Calculated properties

HISS gives an oxygen vacancy (V_O) in the vicinity of the β-Ga₂O₃(2̄01)/amorphous SiO₂ interface (3.7 Å into β-Ga₂O₃ from interface 1, site bonded to 3 Ga) (remark: one site in one model; a nearby site is lower; a lower state of another sort isn't counted; not converged with the cell's size; the same calculation in HSE06 missed its lab check) a transition level above valence band of β-Ga2O3 (+2/0) of 3.30 eV.